DFT results

Task: estimate the HISS result for an S vacancy near the interface of amorphous HfO2 on monolayer WS2 (1.5 Å into the monolayer WS2 from interface 1, at a site bonded to 3 W) (remark: one site in one model; the same calculation in HSE06 missed its lab check).
Answer: thermodynamic charge transition level ε(0/-1) relative to the valence band maximum of monolayer WS2 1.48 eV